Simulation summary

We ran r2SCAN on HSE06 geometries on a B substitutional on C paired with a vanadium substitutional on Si in 4H-SiC (4H host, -1 charge state, spin-1/2 center at quasi-cubic C and Si sites, symmetry close to Cs) (remark: a mean over unlike nuclei or directions; sensitive to the k-mesh) and found that its net spin on all the B atoms is -0.03 electrons, its net spin on all the C atoms is -0.01 electrons, its net spin on all the Si atoms is 0.09 electrons and its net spin on all the V atoms is 0.95 electrons.

When the B–Be complex (B_Ga–Be_i) in GaN (Q = +1, S = 1/2, point group ~Cs) is calculated with r2SCAN on HSE06 geometries (remark: this charge is never the stable one), the net spin on all the B atoms is 0.50 electrons, the net spin on all the Be atoms is 0.02 electrons, the net spin on all the Ga atoms is 0.18 electrons and the net spin on all the N atoms is 0.30 electrons.

We ran PBEsol on HSE06 geometries on the C–O complex (CB–ON) in c-BN (q = +1, S = 1/2, approximately C_3v symmetry) and found that its net spin on all the B atoms is 0.17 electrons, its net spin on all the C atoms is 0.61 electrons, its net spin on all the N atoms is 0.12 electrons and its net spin on all the O atoms is 0.09 electrons.